First-principles data

Formula; Space group; Case; Functional; Remark; Formation energy with Fermi level in mid gap [eV]
orthorhombic BaF2; Pnma; Na on Ba's site, in the growth that favours it most; r2SCAN with HSE06 band edges; further charges may be stable; -1.50
Ti3O3N2; No. 8; Cl-on-O substitution (Cl_O), 2a site (0.91, 0, 0.56), in equilibrium with the host's decomposition products; r2SCAN with HSE06 band edges; further charges may be stable; 1.00
KHfS2F; No. 11; S-on-F antisite (S_F), optimal growth conditions for forming the defect; r2SCAN with HSE06 band edges; further charges may be stable; 0.89
R-Nb2O5; -; F-on-O substitution (F_O), most favourable growth environment for this defect, position 4i, (x, y, z) = (0.15, 0, 0.51); r2SCAN with HSE06 band edges; further charges may be stable; -1.31
Ba3AlF9 (barium aluminum fluoride); No. 62; Si-on-Al substitution (Si_Al), optimal growth conditions for forming the defect; r2SCAN with HSE06 band edges; -; -0.75
Ba3Nb2O2(PO4)4; P-1; F on O's site, site 2i at 0.23 0.57 0.6, in the growth that favours it most; r2SCAN with HSE06 band edges; further charges may be stable; -0.67
CdI2-type HfS2; -; vanadium-on-Hf substitution, optimal growth conditions for forming the defect; r2SCAN+rVV10 with HSE06 band edges; -; 0.49
Pb5O4(SO4); No. 14; Mn-on-Pb substitution (Mn_Pb), Wyckoff site 4e at 0.38, 0.06, 0.62, growth conditions giving the lowest defect formation energy; r2SCAN with HSE06 band edges; further charges may be stable; 1.07
RbZn2(HPO4)(PO4); No. 2; H vacancy (V_H), optimal growth conditions for forming the defect; r2SCAN with HSE06 band edges; -; 0.57
β-Sb2O3; -; Fe-on-Sb substitution (Fe_Sb), optimal growth conditions for forming the defect; r2SCAN with HSE06 band edges; further charges may be stable; 1.37
ordered ZnSe0.5S0.5; No. 156; Mn-on-Zn substitution (Mn_Zn), 1b site (1/3, 2/3, 0.48), under the growth conditions most favorable for the defect; r2SCAN with HSE06 band edges; -; 0.24
La3ONS2; No. 12; P-on-S substitution (P_S), most favourable growth environment for this defect, position 4i, (x, y, z) = (0.37, 0, 0.52); r2SCAN with HSE06 band edges; -; 1.24